Computed values

crystal	symmetry	case	method	result
InGa2As2Sb	I-4m2	(100) surface, 8.4 Å film	r²SCAN	average nearest-neighbor distance 2.523 Å; distance between the top and bottom atomic planes of the slab 6.876 Å; minimum atomic pair distance r<sub>min</sub> 2.419 Å
NbScN<sub>2</sub>	P6<sub>3</sub>/mmc	(11-20) face, 4.6-Å-thick slab	r²SCAN	average nearest-neighbor distance 2.018 Å; distance between the top and bottom atomic planes of the slab 3.074 Å; minimum atomic pair distance r<sub>min</sub> 1.928 Å
orthorhombic iridium monosilicide	-	(010) face, 9.7-Å-thick slab	r²SCAN	average nearest-neighbor distance 2.345 Å; distance between the top and bottom atomic planes of the slab 7.934 Å; minimum atomic pair distance r<sub>min</sub> 2.307 Å
SnAu<sub>3</sub>Mg<sub>2</sub>Sr<sub>3</sub>	Amm2	(010) face, 20.2-Å-thick slab	r²SCAN	average nearest-neighbor distance 2.966 Å; distance between the top and bottom atomic planes of the slab 19.14 Å; minimum atomic pair distance r<sub>min</sub> 2.767 Å
scheelite-type scandium vanadate	-	(001) face, 7.9-Å-thick slab	HSE06	average nearest-neighbor distance 1.773 Å; distance between the top and bottom atomic planes of the slab 7.106 Å; minimum atomic pair distance r<sub>min</sub> 1.677 Å
CuTeSeCl	P2<sub>1</sub>/c	freestanding sheet, layer count 2	HSE06+D3	average nearest-neighbor distance 2.396 Å; distance between the outermost atomic planes 8.238 Å; mean interlayer distance 5.358 Å
In<sub>2</sub>PdSc	Cmcm	(001) face, 3.6-Å-thick slab	r²SCAN	average nearest-neighbor distance 2.840 Å; distance between the top and bottom atomic planes of the slab 2.877 Å; minimum atomic pair distance r<sub>min</sub> 2.795 Å
Al<sub>5</sub>NiCoRu<sub>3</sub>	P4mm	(110) face, 8.3-Å-thick slab	PBEsol	average nearest-neighbor distance 2.483 Å; distance between the top and bottom atomic planes of the slab 6.329 Å; minimum atomic pair distance r<sub>min</sub> 2.389 Å
In3Al2PAs4	Imm2	(100) surface, 8.3 Å film	HSE06	average nearest-neighbor distance 2.492 Å; distance between the top and bottom atomic planes of the slab 7.069 Å; minimum atomic pair distance r<sub>min</sub> 2.337 Å
AlSc<sub>2</sub>Y<sub>2</sub>N<sub>5</sub>	C2/m	(100) face, 9.4-Å-thick slab	r²SCAN	average nearest-neighbor distance 2.098 Å; distance between the top and bottom atomic planes of the slab 8.121 Å; minimum atomic pair distance r<sub>min</sub> 1.860 Å
Ni<sub>2</sub>CoMo<sub>3</sub>Si<sub>3</sub>	Imm2	(010) face, 6.1-Å-thick slab	r²SCAN	average nearest-neighbor distance 2.334 Å; distance between the top and bottom atomic planes of the slab 4.354 Å; minimum atomic pair distance r<sub>min</sub> 2.260 Å
TlF3	Pnma	(010) surface, 7.1 Å film	HSE06	average nearest-neighbor distance 2.176 Å; distance between the top and bottom atomic planes of the slab 5.947 Å; minimum atomic pair distance r<sub>min</sub> 2.148 Å
V4AlC2P	P-6m2	(11-20) surface, 5.9 Å film	r²SCAN	average nearest-neighbor distance 2.087 Å; distance between the top and bottom atomic planes of the slab 5.231 Å; minimum atomic pair distance r<sub>min</sub> 1.925 Å
Zn<sub>3</sub>Se<sub>2</sub>Te	Cc	(010) face, 18.4-Å-thick slab	HSE06	average nearest-neighbor distance 2.479 Å; distance between the top and bottom atomic planes of the slab 17.01 Å; minimum atomic pair distance r<sub>min</sub> 2.393 Å
L12-ordered CuAu<sub>3</sub>	-	(311) face, 7.2-Å-thick slab	PBEsol	average nearest-neighbor distance 2.626 Å; distance between the top and bottom atomic planes of the slab 5.780 Å; minimum atomic pair distance r<sub>min</sub> 2.546 Å
SnIrLa	P-62m	(10-10) face, 12.9-Å-thick slab	r²SCAN	average nearest-neighbor distance 2.848 Å; distance between the top and bottom atomic planes of the slab 11.60 Å; minimum atomic pair distance r<sub>min</sub> 2.689 Å
α-sodium monouranate	-	(100) face, 11.4-Å-thick slab	HSE06	average nearest-neighbor distance 2.096 Å; distance between the top and bottom atomic planes of the slab 10.68 Å; minimum atomic pair distance r<sub>min</sub> 1.863 Å
In<sub>5</sub>AgAu<sub>3</sub>	I-4m2	(100) face, 9.2-Å-thick slab	r²SCAN	average nearest-neighbor distance 2.782 Å; distance between the top and bottom atomic planes of the slab 7.793 Å; minimum atomic pair distance r<sub>min</sub> 2.722 Å
PtZrSi	P-62m	(10-10) face, 20.8-Å-thick slab	r²SCAN	average nearest-neighbor distance 2.560 Å; distance between the top and bottom atomic planes of the slab 19.42 Å; minimum atomic pair distance r<sub>min</sub> 2.358 Å
PbGe2Br6	C2/m	sheet, 1 layer	r2SCAN+rVV10	average nearest-neighbor distance 2.828 Å; distance between the outermost atomic planes 3.455 Å; lattice constant a 4.096 Å; b 21.48 Å
NaSO<sub>4</sub>	P-1	(001) face, 17.3-Å-thick slab	HSE06	average nearest-neighbor distance 1.594 Å; distance between the top and bottom atomic planes of the slab 16.05 Å; minimum atomic pair distance r<sub>min</sub> 1.437 Å
InGaAsSb	Cm	(010) surface, 10.8 Å film	r²SCAN	average nearest-neighbor distance 2.554 Å; distance between the top and bottom atomic planes of the slab 9.657 Å; minimum atomic pair distance r<sub>min</sub> 2.428 Å
LuAgSn	-	(10-10) film, about 8 Å thick, with Cu for the outermost Ag	PBEsol	average nearest-neighbor distance 2.718 Å; distance between the outermost atomic planes 6.758 Å; separation between a replacement atom and the closest atom in the rest of the thin film 2.551 Å
Al<sub>5</sub>TaTi<sub>4</sub>	P2/m	(110) face, 5.2-Å-thick slab	r²SCAN	average nearest-neighbor distance 2.707 Å; distance between the top and bottom atomic planes of the slab 4.472 Å; minimum atomic pair distance r<sub>min</sub> 2.658 Å
SrGaAlSe4 (101)	P4/nbm	film 9.6 angstroms in thickness	HSE06	average nearest-neighbor distance 2.450 Å; distance between the top and bottom atomic planes of the slab 8.987 Å; minimum atomic pair distance r<sub>min</sub> 2.235 Å
Sr2YTaO6	P21/c	(010) surface, 5.9 Å film	HSE06	average nearest-neighbor distance 2.041 Å; distance between the top and bottom atomic planes of the slab 4.880 Å; minimum atomic pair distance r<sub>min</sub> 1.855 Å
PtCaGe	P2<sub>1</sub>/c	(001) face, 7.0-Å-thick slab	r²SCAN	average nearest-neighbor distance 2.566 Å; distance between the top and bottom atomic planes of the slab 5.783 Å; minimum atomic pair distance r<sub>min</sub> 2.375 Å
CoScGe	-	(10-10) slab, approximately 11 Å thick, indexed in the ordered unit cell, with Y on the outermost Sc sites	PBEsol	average nearest-neighbor distance 2.514 Å; distance between the outermost atomic planes 10.29 Å; separation between a replacement atom and the closest atom in the rest of the thin film 2.740 Å
ZrHf<sub>2</sub>C<sub>3</sub>	I4/mmm	(100) face, 9.8-Å-thick slab	r²SCAN	average nearest-neighbor distance 2.214 Å; distance between the top and bottom atomic planes of the slab 8.068 Å; minimum atomic pair distance r<sub>min</sub> 2.164 Å
NiPd<sub>2</sub>VGe<sub>2</sub>	P2<sub>1</sub>/m	(001) face, 21.6-Å-thick slab	PBEsol	average nearest-neighbor distance 2.452 Å; distance between the top and bottom atomic planes of the slab 20.96 Å; minimum atomic pair distance r<sub>min</sub> 2.354 Å
RhNbSb	F-43m	(110) face, 6.5-Å-thick slab	r²SCAN	average nearest-neighbor distance 2.616 Å; distance between the top and bottom atomic planes of the slab 4.731 Å; minimum atomic pair distance r<sub>min</sub> 2.541 Å
Zn<sub>2</sub>AuTi	Fm-3m	(110) face, 6.6-Å-thick slab	r²SCAN	average nearest-neighbor distance 2.655 Å; distance between the top and bottom atomic planes of the slab 4.879 Å; minimum atomic pair distance r<sub>min</sub> 2.606 Å